First-principles data

## CuIO₆Sr [P3̄1m, #162]
r2SCAN results
ρ_calc: 4.840 g/cc
average distance from each atom to its closest neighbor: 2.039 angstrom
cell parameter a: 5.334 angstrom
c: 10.41 angstrom

## BeZnSe2 [Cc]
HSE06 results
ρ_calc: 4.851 g/cc
average distance from each atom to its closest neighbor: 2.285 angstrom
cell parameter a: 13.25 angstrom
lattice constant b: 7.691 angstrom
c: 6.612 angstrom
conventional unit-cell parameter β: 109.2 degrees

## AsBi₄La₅ [Immm, #71]
r2SCAN results
ρ_calc: 7.534 g/cc
average distance from each atom to its closest neighbor: 3.244 angstrom
cell parameter a: 4.623 angstrom
lattice constant b: 6.580 angstrom
c: 23.26 angstrom
mean distance between the bismuth site and the 6 closest atoms: 3.307 angstrom

## Al6N3P2As [Pmm2]
r2SCAN results
ρ_calc: 3.800 g/cc
average distance from each atom to its closest neighbor: 2.133 angstrom
cell parameter a: 3.066 angstrom
lattice constant b: 4.742 angstrom
c: 10.24 angstrom
mean distance between the Al site and its first-shell neighbors: 2.191 angstrom

## CuSe₂Sr [P4/mmm, #123]
r2SCAN results
ρ_calc: 5.110 g/cc
average distance from each atom to its closest neighbor: 2.643 angstrom
cell parameter a: 4.900 angstrom
c: 4.183 angstrom
mean distance between the selenium site and the 2 closest atoms: 2.450 angstrom

## Ba₄Cu [Fdd2, #43]
r2SCAN results
ρ_calc: 3.676 g/cc
average distance from each atom to its closest neighbor: 3.204 angstrom
cell parameter a: 15.15 angstrom
lattice constant b: 15.77 angstrom
c: 9.270 angstrom
mean distance between the copper site and the 6 closest atoms: 3.225 angstrom

## CdPb₃S₆Sn₂ [C2/m, #12]
PBEsol results
ρ_calc: 6.701 g/cc
average distance from each atom to its closest neighbor: 2.808 angstrom
cell parameter a: 17.77 angstrom
lattice constant b: 4.089 angstrom
c: 8.178 angstrom
conventional unit-cell parameter β: 103.9 degrees

## Au₃EuGa [I4mm, #107]
PBEsol results
ρ_calc: 13.15 g/cc
average distance from each atom to its closest neighbor: 2.640 angstrom
cell parameter a: 4.250 angstrom
c: 11.36 angstrom
mean distance between the europium site and the 16 closest atoms: 3.398 angstrom

## AlNbRu [Amm2, #38]
r2SCAN results
ρ_calc: 7.895 g/cc
average distance from each atom to its closest neighbor: 2.612 angstrom
cell parameter a: 8.081 angstrom
lattice constant b: 5.230 angstrom
c: 8.795 angstrom
mean distance between the Nb site and its first-shell neighbors: 3.002 angstrom

## NSc [P6̄m2, #187]
r2SCAN results
ρ_calc: 4.166 g/cc
average distance from each atom to its closest neighbor: 2.280 angstrom
cell parameter a: 3.101 angstrom
c: 2.823 angstrom
mean distance between the scandium site and the 6 closest atoms: 2.280 angstrom
experiment: NSc (cubic, Fm-3m): density 4.21 g/cm³ (theoretical (fully dense) density)

## Co₄In₃Mg [P4/mmm, #123]
r2SCAN results
ρ_calc: 8.736 g/cc
average distance from each atom to its closest neighbor: 2.641 angstrom
cell parameter a: 3.075 angstrom
c: 12.15 angstrom
mean distance between the magnesium site and the 8 closest atoms: 2.637 angstrom

## Al₂FeMg₂S₆ [C2/m, #12]
r2SCAN results
ρ_calc: 3.018 g/cc
average distance from each atom to its closest neighbor: 2.427 angstrom
cell parameter a: 6.114 angstrom
lattice constant b: 10.69 angstrom
c: 6.255 angstrom
conventional unit-cell parameter β: 109.2 degrees

## Sc₅TiZn₆ [Immm, #71]
r2SCAN results
ρ_calc: 5.122 g/cc
average distance from each atom to its closest neighbor: 2.832 angstrom
cell parameter a: 4.669 angstrom
lattice constant b: 6.592 angstrom
c: 14.01 angstrom
mean distance between the scandium site and the 14 closest atoms: 3.051 angstrom

## CoRhTaZn [F4̄3m, #216], +2.4% biaxial strain in the (110) plane
PBEsol results
ρ_calc: 12.29 g/cc
average distance from each atom to its closest neighbor: 2.565 angstrom
shortest bond length from Rh to its first coordination sphere: 2.583 angstrom
longest Rh bond length in the first coordination shell: 2.652 angstrom
out-of-plane strain ε⊥ for the (110) orientation: -2.716 %

## CsFeSb [P4/nmm], at 8 GPa
PBEsol results
ρ_calc: 7.267 g/cc
average distance from each atom to its closest neighbor: 2.781 angstrom
shortest bond length from Cs to its first coordination sphere: 3.391 angstrom
longest Cs bond length in the first coordination shell: 3.391 angstrom
(V − V0)/V0: -35.19 %

## B₂Ir₂Pb [I4/mmm, #139]
r2SCAN results
ρ_calc: 14.39 g/cc
average distance from each atom to its closest neighbor: 2.310 angstrom
cell parameter a: 3.061 angstrom
c: 15.10 angstrom
mean distance between the lead site and the 8 closest atoms: 3.112 angstrom

## CoSiZr [P6₃mc, #186]
r2SCAN results
ρ_calc: 6.575 g/cc
average distance from each atom to its closest neighbor: 2.441 angstrom
cell parameter a: 3.981 angstrom
c: 6.560 angstrom
mean distance between the cobalt site and the 7 closest atoms: 2.536 angstrom

## ordered AgInS₁.₅Te₀.₂₅Se₀.₂₅ [P1, #1]
r2SCAN results
ρ_calc: 5.145 g/cc
average distance from each atom to its closest neighbor: 2.528 angstrom
cell parameter a: 7.143 angstrom
lattice constant b: 7.207 angstrom
c: 8.483 angstrom
mean distance between the indium site and the 4 closest atoms: 2.539 angstrom

## Sc2MnCuGe4 [Amm2]
PBEsol results
ρ_calc: 6.604 g/cc
average distance from each atom to its closest neighbor: 2.529 angstrom
cell parameter a: 6.388 angstrom
lattice constant b: 3.935 angstrom
c: 9.982 angstrom
mean distance between the germanium site and the 12 closest atoms: 2.838 angstrom

## O₈P₂SrZr [P3̄m1, #164]
HSE06 results
ρ_calc: 3.607 g/cc
average distance from each atom to its closest neighbor: 1.670 angstrom
cell parameter a: 5.236 angstrom
c: 7.150 angstrom
mean distance between the zirconium site and the 6 closest atoms: 2.060 angstrom

## LaSbZn [P6₃/mmc, #194]
r2SCAN results
ρ_calc: 6.936 g/cc
average distance from each atom to its closest neighbor: 2.848 angstrom
cell parameter a: 4.487 angstrom
c: 17.90 angstrom
mean distance between the zinc site and the 7 closest atoms: 3.025 angstrom

## Co₄CuV₅ [P4/mmm, #123]
PBEsol results
ρ_calc: 8.034 g/cc
average distance from each atom to its closest neighbor: 2.492 angstrom
cell parameter a: 2.547 angstrom
c: 17.65 angstrom
mean distance between the cobalt site and the 13 closest atoms: 2.582 angstrom

## Pb3SiO [Pm-3m]
r2SCAN results
ρ_calc: 9.035 g/cc
average distance from each atom to its closest neighbor: 2.688 angstrom
cell parameter a: 4.964 angstrom
mean distance between the lead site and the 2 closest atoms: 2.482 angstrom

## CdNRhSr₂ [P4/mmm, #123]
PBEsol results
ρ_calc: 6.066 g/cc
average distance from each atom to its closest neighbor: 2.500 angstrom
cell parameter a: 5.402 angstrom
c: 3.796 angstrom
mean distance between the cadmium site and the 8 closest atoms: 3.301 angstrom